{"formula": "MoCrSiGe", "sg": "P2_1, no. 4", "case": "(001) facet, 9.7 Å slab", "xc": "GGA-PBEsol", "vacuum work function [eV]": 4.14}